HSE06 on r2SCAN geometries gives a Ga atom (with a share of the trapped electrons; neighbours O at 1.90, 1.96 and 1.97 Å; nearest metal Ga at 2.73 Å; 1.25 Å from the defect) at an O vacancy (charge 0; the missing O was bonded to 4 Ga; nearest metals Ga at 1.2 Å, Ga at 1.7 Å, Ga at 2.2 Å, Ga at 2.5 Å and Ga at 3.5 Å) in amorphous Ga$_2$O$_3$ (a-Ga$_2$O$_3$) (remark: such values missed their lab check; a learned potential made the glass) a ⁷¹Ga NMR quadrupolar coupling parameter C_Q of -17.7 MHz and a quadrupole asymmetry parameter η of 0.70.
HSE06 on r2SCAN geometries predicts that a Ga atom (bonded to 5 O; 3.76 Å from the defect) at interstitial H (charge -1; as a hydroxyl; nearest metals Ga at 2.4 Å, Ga at 2.5 Å, Ga at 2.5 Å, In at 2.9 Å and Ga at 3.2 Å) in amorphous In-Ga-O with In:Ga = 1:2 (remark: such values missed their lab check; a learned potential made the glass; metals trap two of the electrons, and in HSE06 such forms are almost never as stable as charge +1) has a ⁷¹Ga NMR quadrupolar coupling parameter C_Q of -12.1 MHz.